We ran HSE06@PBE on STeZn2 in R3m, no. 160 and found that its calculated energy gap is 1.14 eV. When ZnS0.5Te0.5 (alloy) is measured, the band gap is 2.36 eV.
We ran PW91 on Al2NP in P3m1, no. 156 (-1.2% uniaxial strain along [1-100]) and found that its calculated energy gap is 0.00 eV.